rev-vdW-DF2 predicts that an isolated sheet of PbSn<sub>2</sub>O<sub>3</sub> (lead tin oxide) [P2<sub>1</sub>/m] (2 ML) has a calculated E<sub>g</sub> of 1.4 eV.
MS2 gives a (0001) film of Re3Ni (about 9 Å thick, with Pt for the outermost Ni) a calculated E<sub>g</sub> of 0.0 eV.